Calculated properties

| Crystal | Space group | Case | Method | Remark | Result |
|---|---|---|---|---|---|
| monoclinic SrLiBiTe₃ | P2₁/m, monoclinic | - | DFT-PBEsol | - | orientationally averaged effective hole mass (harmonic average) 0.580 m0 |
| tetragonal TiTaNb₂N₄ | P4mm, tetragonal | (110) surface, 6.5 Å thick | DFT-HSE06 | - | average DOS within approximately ±0.2 eV of the Fermi level 0.225 states/eV per atom |
| La₂Ru₂Ga₂C | - | (100)-cut slab, thickness ≈ 13 Å, indices referred to the ordered cell, Si substituted for the outermost Ga | DFT-PBEsol | - | WF 3.8 eV |
| tetragonal CaLaZn | I4mm, tetragonal | (100) surface, 5.4 Å thick | WC | - | average DOS within approximately ±0.2 eV of the Fermi level 0.910 states/eV per atom |
| trigonal Ir₅Pd | P-3m1, trigonal | - | DFT-r2SCAN | - | lattice parameter a 2.728 Å; c-axis lattice parameter 13.38 Å; D_calc 20.55 g cm⁻³; ⟨dNN⟩ 2.707 Å; minimum atomic pair distance r_min 2.697 Å |
| monoclinic ordered Cd₀.₄Zn₀.₆Te | Cm, monoclinic | neutral Hᵢ, 30-atom supercell | DFT-r2SCAN | - | net magnetic moment of the simulation cell (spin only) 1 μB |
| MgGaNO | Pca21 | (100) surface, 11.2 Å film | SOGGA | doubtful: it includes the strain energy of another functional's geometry | surface formation energy 1.6 J/m2 |
| tetragonal CaIr₂Zn₄ | I4/mmm, tetragonal | - | HSEsol | - | average DOS within approximately ±0.2 eV of the Fermi level 0.363 states/eV per atom |
| tetragonal Nb₂Ru₃Al | P4/mmm, tetragonal | (110) surface, 4.4 Å thick | r2SCAN+D3(BJ)+SOC | - | average DOS within approximately ±0.2 eV of the Fermi level 0.790 states/eV per atom |
| tetragonal YbBi₂O₄I | P4/mmm, tetragonal | neutral V_Yb, 32-atom supercell, referenced to the pure elements | TM | doubtful: it includes the strain energy of another functional's geometry | E_f 11.7 eV |
| Sr2TiO3F2 | P4/nmm | (100) surface, 9.4 Å film | r2SCAN+D3(BJ) | - | ionization energy 5.5 eV |
| Hf2Si | I4/mcm | Fe substituting for Hf, 1 in 16 | DFT-r2SCAN | - | average DOS within approximately ±0.4 eV of the Fermi level 0.477 states/eV per atom; near-EF spin polarization 11.93 %; net magnetic moment of the simulation cell (spin only) 2.656 μB; max. atomic spin moment ms 3.006 μB |
| hexagonal Lu₅Rh₃ | P6₃/mcm, hexagonal | - | DFT-r2SCAN | - | average DOS within approximately ±0.4 eV of the Fermi level 0.644 states/eV per atom |
| orthorhombic Li₅ReN₄ | Pmmn, orthorhombic | Mo_Re, 1 of 4 replaced | DFT-PBEsol | - | net magnetic moment of the simulation cell (spin only) 0.996 μB; max. atomic spin moment ms 0.168 μB |
| trigonal Cd₃ZnS₃Te | P3m1, trigonal | (11-20) surface, 6.2 Å thick | DFT-HSE06 | - | calculated direct band gap 2.664 eV |
| orthorhombic YAgSi | Pnma, orthorhombic | (010) surface, 8.3 Å thick | WC | - | WF 3.9 eV |
| tetragonal magnesium aluminium oxide | I4₁/amd, tetragonal | Ag_Al, 1 of 8 replaced | N12 | - | ΔE_sub 9.1 eV |
| monoclinic CaMg₅AlIn | C2/c, monoclinic | - | HISS | - | calculated E_gap 0.0 eV |
| tetragonal Ti₈MnFe₅Pd₂ | I4/mmm, tetragonal | - | DFT-r2SCAN | doubtful: it includes the strain energy of another functional's geometry | mixing energy relative to Ti₄Mn₃Pd and Ti₄Fe₃Pd in the P4/mmm structure -0.195 meV atom⁻¹ |
| VCr3Al5 | Imm2 | - | DFT (LDA) | - | magnetic moment per atom 0.2 μB per atom |
| hexagonal SrAg₄Zn | P-6m2, hexagonal | - | DFT-r2SCAN | - | compression modulus 69 GPa |
| orthorhombic Al₂MnWO₈ | Cmmm, orthorhombic | - | DFT (LDA) | - | max. atomic spin moment ms 2.588 μB |
| cubic Au₃Cu | Pm-3m, cubic | Ta_Cu, 1 of 8 replaced | r2SCAN+SOC | doubtful: it includes the strain energy of another functional's geometry | ΔE_sub 0.8 eV |
| CsGdS2 | P63/mmc | neutral Gd vacancy, 32-atom cell | DFT-r2SCAN | doubtful: the run may have ended in a false, metastable or unconverged electronic or spin state | net magnetic moment of the simulation cell (spin only) 52 μB |
| trigonal CsAgSnCl₆ | P312, trigonal | - | HSEsol | - | calculated direct band gap 3.136 eV |
| rhombohedral Sc₂AsTe | R-3m, rhombohedral | (11-20) surface, 13.8 Å thick | DFT-PBEsol | - | surface formation energy 1.1 J/m2 |
| orthorhombic NbPd₂ | Immm, orthorhombic | Mn_Nb, 1 of 9 replaced | DFT-r2SCAN | - | average DOS within approximately ±0.4 eV of the Fermi level 0.612 states/eV per atom; near-EF spin polarization -0.32 %; net magnetic moment of the simulation cell (spin only) 2.954 μB; max. atomic spin moment ms 4.057 μB |
| hexagonal La₂IrGe₃ | P6/mmm, hexagonal | Ru_Ir, 1 of 4 replaced | DFT-r2SCAN | - | average DOS within approximately ±0.4 eV of the Fermi level 0.444 states/eV per atom |
| monoclinic Hf₃TaS₂Te₆ | P2/m, monoclinic | - | rVV10 | - | E_form -0.8 eV per atom |
| BaCaZn | - | (100)-cut slab, ~14 Å thick, indexed on the ordered crystal's axes | DFT (LDA) | - | calculated E_gap 0.0 eV |
| tetragonal SnGe₂SiSe₈ | P-4, tetragonal | neutral V_Si, 48-atom supercell | DFT-HSE06 | - | calculated largest eigenvalue gap in the neighborhood of the Fermi level 1.397 eV; calculated ε(lowest unoccupied) − ε(highest occupied) 1.397 eV |
| orthorhombic Ag₅AuGe₂ | Amm2, orthorhombic | - | PET-MAD-S 1.6 (machine-learned potential) | - | transverse sound velocity vt of the polycrystalline aggregate 1.121 km s⁻¹; Debye temperature from elastic constants 146.5 K |